Relaxed structures from a DFT study of these cases:
- a 2-atom Sb cluster on α-cristobalite SiO2(101) with 2.4 OSiMe3 and 2.4 OH per nm²
- a single Sb adatom on α-cristobalite SiO2(101) with 2.4 OSiMe3 and 2.4 OH per nm²
- a 3-atom Sb cluster on α-cristobalite SiO2(101) with 2.4 OSiMe3 and 2.4 OH per nm²
- a 4-atom Sb cluster on α-cristobalite SiO2(101) with 2.4 OSiMe3 and 2.4 OH per nm²
- a 5-atom Sb cluster on α-cristobalite SiO2(101) with 2.4 OSiMe3 and 2.4 OH per nm²
- a 6-atom Sb cluster on α-cristobalite SiO2(101) with 2.4 OSiMe3 and 2.4 OH per nm²

They can include metastable forms and reference structures, such as a clean host or a free molecule. Learned potentials proposed many of the starting structures, and made any amorphous part.

A slab (C12H48O64Sb6Si36), relaxed in rev-vdW-DF2 with the first 40 atoms held:
166
Lattice="12.8567 0 0 -2.0524 12.6918 0 0 0 30.6" pbc="T T F"
H 7.08 2.814 2
H 3.353 5.987 2
H -0.375 9.16 2
H 8.755 12.333 2
H 1.73 0.184 2.474
H 10.859 3.357 2.474
H 7.132 6.53 2.474
H 3.405 9.703 2.474
O 5.86 1.102 3.332
O 2.133 4.275 3.332
O 11.262 7.448 3.332
O 7.535 10.621 3.332
Si 6.589 2.542 3.355
Si 2.862 5.715 3.355
Si -0.866 8.888 3.355
Si 8.264 12.061 3.355
Si 2.254 0.294 3.843
O 9.266 0.518 3.774
Si 11.383 3.467 3.843
O 5.539 3.691 3.774
Si 7.656 6.64 3.843
O 1.812 6.864 3.774
Si 3.929 9.813 3.843
O 10.942 10.037 3.774
O 0 2.816 3.898
O 9.129 5.989 3.898
O 5.402 9.162 3.898
O 1.675 12.335 3.898
Si 5.232 0.017 4.345
O 2.383 1.84 4.29
Si 1.505 3.19 4.345
O 11.512 5.013 4.29
Si 10.634 6.363 4.345
O 7.785 8.186 4.29
Si 6.907 9.536 4.345
O 4.058 11.358 4.29
O 7.806 2.577 4.414
O 4.078 5.75 4.414
O 0.351 8.923 4.414
O 9.48 12.096 4.414
Si 9.104 1.718 4.85
O 10.418 2.671 4.893
Si 5.379 4.888 4.865
O 6.689 5.847 4.892
Si 1.648 8.065 4.859
O 2.965 9.016 4.893
Si 10.779 11.23 4.877
O -0.766 12.191 4.892
O 5.287 0.631 5.85
O 10.681 7.016 5.835
O 1.529 3.802 5.863
O 6.929 10.159 5.861
O 8.857 1.101 6.325
O 5.181 4.282 6.36
O 1.402 7.48 6.351
O 10.579 10.628 6.377
O 9.568 5.086 7.211
Si 4.81 0.218 7.343
O 0.46 1.895 7.331
Si 10.211 6.578 7.326
O 5.808 8.258 7.279
O 2.074 11.433 7.294
Si 1.093 3.392 7.378
Si 6.465 9.743 7.365
O 11.084 0.518 7.661
O 3.598 6.885 7.708
Si 9.597 1.154 7.765
O 3.693 1.282 7.85
O 7.37 3.738 7.807
Si 5.861 4.334 7.838
Si 2.109 7.522 7.812
O 9.079 7.605 7.876
O -0.13 10.053 7.86
Si -1.639 10.657 7.88
O -0.031 4.419 7.956
O 5.352 10.778 7.952
Si 12.529 0.874 8.329
O 9.743 2.68 8.314
Si 8.892 4.065 8.286
O 11.472 6.636 8.345
Si 5.069 7.234 8.307
O 6.063 0.29 8.374
O 2.362 3.474 8.393
O 5.938 5.862 8.407
O 2.233 9.037 8.41
O 7.711 9.786 8.405
Si 1.374 10.423 8.369
O -1.541 12.181 8.457
O 8.702 0.287 8.791
O 4.969 3.43 8.844
O 1.227 6.629 8.829
Si 3.607 2.539 8.878
Si -0.139 5.747 8.897
Si 8.945 8.855 8.918
O 10.302 9.757 8.876
Si 5.281 12.106 8.898
O 12.382 1.482 9.839
O 8.998 4.653 9.803
O 4.994 7.834 9.827
H 12.002 2.372 9.932
O 1.411 11.038 9.885
H 8.471 5.44 10.025
H 4.506 8.665 9.955
H 1.115 11.956 10.014
O 3.392 1.957 10.372
O -0.358 5.342 10.446
O 8.68 8.284 10.403
O 5.118 11.74 10.466
H 7.695 2.248 10.744
H -0.158 8.504 10.779
H 10.991 8.025 10.948
H 5.998 1.796 11.026
H 6.582 5.971 10.973
H 9.923 0.541 11.246
H 3.868 4.952 11.3
H 6.306 9.811 11.285
H 0.979 3.667 11.365
C -0.885 8 11.437
C 7.01 1.758 11.454
H 2.133 6.777 11.647
Si 7.557 0.002 11.807
H 5.243 3.965 11.841
C 7.206 6.209 11.848
Si 7.891 7.952 11.845
Si 3.159 2.624 11.901
Si -0.293 6.277 11.851
H 0.774 2.006 11.96
C 4.182 4.184 12.024
H 7.98 5.437 11.976
C 9.413 0.032 12.078
C 1.34 2.938 12.102
C 6.523 9.184 12.158
H 7.795 11.719 12.178
H 7.018 2.358 12.378
H -0.955 8.597 12.362
H 5.594 8.658 12.431
C 1.465 6.47 12.467
H 10.488 5.188 12.699
H 6.544 6.134 12.728
H 3.341 0.359 12.908
H 1.875 5.563 12.927
H 9.634 0.593 13.003
H 4.098 4.625 13.03
H 6.801 9.843 12.994
H 3.542 11.751 13.002
H 1.12 3.32 13.11
C 11.509 5.341 13.081
Sb -1.828 11.825 13.088
H 4.819 1.299 13.223
C 3.726 1.362 13.155
H 1.483 7.272 13.224
H 9.646 9.037 13.237
H 11.946 4.347 13.258
H 9.85 7.267 13.26
C 9.112 8.075 13.255
C 4.595 11.943 13.257
H 5.042 10.988 13.563
H 11.449 5.86 14.051
H 4.615 12.617 14.128
H 3.339 1.621 14.153
H 8.549 8.024 14.202
Sb 0.32 10.365 14.449
Sb 0.06 0.95 15.331
Sb 9.236 11.279 15.284
Sb -1.51 9.732 16.582
Sb 0.093 12.13 16.71
